[HSE06 hybrid DFT] an O vacancy with added N near the interface of SiO2 on Si3N4, 0.2 Å into the amorphous Si3N4 from interface 1 (remark: one site in one model; this method missed its lab check): Et − Ev (0/-1), a-Si₃N₄ = 1.32 eV